Simulation summary

gas-phase ligand-exchange reaction CuI + AlH<sub>3</sub> → CuH + AlH<sub>2</sub>I
functional: ωB97X-D3(BJ)
d(Cu–H) of the new bond in the first product: 1.49 Å
MBO of the newly formed Cu–H bond in product 1: 1.02
first product's Hirshfeld charge on copper: 0.20 e
newly formed Al–I bond distance in product 2: 2.45 Å
second-product Mayer bond order for the newly created Al–I bond: 1.20
Hirshfeld charge of the aluminum atom in the second product: 0.46 e